HISS gives H interstitial adjacent to the As-terminated GaAs(001)/Al2O3 interface (7.3 Å into the GaAs from interface 2, the lower As-terminated (001) face of GaAs against Al2O3, bonded to 1 As + 1 Ga at charge +1, bonded to 1 Ga at charge -1) (remark: one site in one model; shallow levels aren't counted; its depth differs with its charge) a stable charge with the Fermi level at the VBM of GaAs of 1 e and a stable charge with the Fermi level at the CBM of GaAs of -1 e.

HISS predicts that a vacancy on the Ga site near the interface of HfO2 and GaAs (110) (GaAs side of interface 2 (lower (110) face, against HfO2), 1.1 Å deep, coordinated by 3 As + 1 O) (remark: one site in one model; shallow levels aren't counted; includes a wider rearrangement of the stack; the defect moves or rebonds away from this site) has a stable charge with the Fermi level at the VBM of GaAs of 0.00 e and a stable charge with the Fermi level at the CBM of GaAs of -3 e.